Tl2ICl (Amm2) ((001) in-plane biaxial strain of -0.5%) was studied in rVV10 (remark: doubtful), where its maximum distance from Tl to its first-shell neighbors equals 3.794 Å.
Ti2MoPt (Fm-3m) (lattice parameters set to Hf2MoPt values) was studied in PBEsol (remark: without LO-TO splitting), where its top zone-centre optical mode equals 204 cm^-1.
TiPt6Si4 (P-6m2) was studied in HSE06, where its lowest ω_opt(Γ) (< 0 if imaginary) equals 44.79 cm^-1.
MgLaCuP2 (P3m1) ((11-20) in-plane biaxial strain of -2.4%) was studied in r²SCANh+SOC, where its calculated E_gap equals 1.17 eV.
Within LDA, Ir3ZnGa2 (P4/mmm) (remark: doubtful: it includes the strain energy of another functional's geometry) is found to have an enthalpy of formation of -0.36 eV per atom.
Within PET-MAD-S 1.6 (machine-learned potential), Rb2SrSnTe4 (I-42m) is found to have an enthalpy of formation of -1.14 eV per atom.
MgCd3HgS5 (R3m) was studied in PBEsol, where its Debye temperature from elastic constants equals 216.9 K.
Within LDA, Co2AlSi2 (P-3m1) (+0.75% biaxial strain in the (10-10) plane) is found to have a DOS within ~0.2 eV of EF of 0.291 states/eV per atom.
BaVO2H (P4/mmm) was studied in PBEsol, where its lowest ω_opt(Γ) (< 0 if imaginary) equals 165.1 cm^-1.
Within HSE06, L10 MnPd (P4/mmm) ([001] axis strained uniaxially by +3%) is found to have a DOS within ~0.4 eV of EF of 0.245 states/eV per atom, an ω_max(Γ) of the simulation cell of 209.4 cm^-1, a largest atomic spin magnetic moment of 4.524 μ_B, an E_strained − E_unstrained of 4.173 meV/atom and an applied uniaxial stress (σ > 0 for tension) of 2.857 GPa. As measured, unstrained MnPd (CuAuI type, P4/mmm) has an ordered moment of 4.4 μB (for Mn, 298 K, neutron diffraction).
Within r2SCAN, Cd2GeTe4 (I-4) (on the lattice of Hg2GeTe4) is found to have a lowest ω_opt(Γ) (< 0 if imaginary) of 43.65 cm^-1.
wolframite-type InVO4 (P2/c) (+1.5% biaxial strain in the (100) plane) was studied in HSE06, where its calculated min. direct gap equals 2.936 eV.
Within PBEsol, InAl3Sb4 (R3m) is found to have an atomic volume of 30.5 Å3/atom.
Within PET-OMat-S (machine-learned potential), SnGe5 (P3m1) is found to have an orientation-averaged phonon thermal conductivity at 300 K of 19.36 W/m-K, an in-plane (⊥ c) lattice thermal conductivity at 300 K of 21.10 W/m-K, a lattice thermal conductivity in the c direction at 300 K of 15.89 W/m-K and a direction-averaged lattice contribution to the thermal conductivity at 300 K with every element isotopically pure of 21.05 W/m-K.
Within PBEsol, B2 PdCu (Pm-3m) (at 12 GPa) (remark: without LO-TO splitting) is found to have a top zone-centre optical mode of 251 cm^-1.
Within PBEsol, Rb2LiBi (Cmcm) is found to have a Debye temperature from elastic constants of 124.3 K.
Within PBEsol, AlB2 (P6/mmm) ([0001] axis strained uniaxially by -0.5%) is found to have a DOS within ~0.2 eV of EF of 0.122 states/eV per atom, an E_strained − E_unstrained of 0.336 meV/atom and an applied uniaxial stress (σ > 0 for tension) of -2.395 GPa.
Within HSE06, LaPdP (F-43m) is found to have an atomic volume of 22.7 Å3/atom.
Within LDA, AlSBr (Pmn21) is found to have an enthalpy of formation of -1.28 eV per atom.
Sn2TiS2Se4 (P-3m1) was studied in rVV10 (remark: doubtful: the gap is so narrow that the bands may be crossed or inverted), where its calculated E_gap equals 0.13 eV.
Within PET-MAD-S 1.6 (machine-learned potential), CdZrZnSn (Pmmm) is found to have an enthalpy of formation of -0.30 eV per atom.
Within HSE06, La2RhSe (P4/mmm) is found to have an atomic volume of 27.2 Å3/atom.
TiZnGa (P-6m2) was studied in LDA, where its DOS within ~0.2 eV of EF equals 0.417 states/eV per atom and its mean carrier speed at the Fermi energy equals 3.581 10⁵ m/s.
Within LDA, C (Fd-3m) ([111] axis strained by +2.4%, remaining dimensions unchanged) is found to have an E_strained − E_unstrained of 11.58 meV/atom and an applied uniaxial stress (σ > 0 for tension) of 27.82 GPa.
Within r2SCAN, Ba2TaS2Se2 (I4/mmm) is found to have a basal-plane resistivity due to electron-phonon scattering at 300 K of 72.41 μΩ·cm, a c-axis resistivity due to electron-phonon scattering at 300 K of 149.8 μΩ·cm, a λe-ph of 0.413 and an electron MFP at 300 K of 3.990 nm.
Within PBEsol, BAl4SbAs4 (Imm2) (pressurized to 6 GPa) (remark: without LO-TO splitting) is found to have a top zone-centre optical mode of 625 cm^-1.
Mg2Hg2Se3Te (P3m1) was studied in HSEsol, where its atomic volume equals 28.7 Å3/atom.
Within rigid-ion Morse (force field), ZnAl2O4 spinel ((110) in-plane biaxial strain of -1%) is found to have an E_strained − E_unstrained of 2.309 meV/atom and an average in-plane stress (tensile positive) of -3.967 GPa.
Within r2SCAN, Mg2LiAlSe4 (Cm) (remark: doubtful) is found to have a harmonic mean of the directional hole effective masses of 1.107 mₑ.
Within HSE06, BaCdBiBr (R-3m) (remark: doubtful: the gap is so narrow that the bands may be inverted) is found to have a harmonic mean of the directional hole effective masses of 0.214 mₑ.
Ti2WAl (P4/mmm) was studied in WC, where its atomic volume equals 15.8 Å3/atom.
Within r2SCAN, Nb4Al3 (P6/mmm) is found to have an enthalpy of formation of -0.34 eV per atom.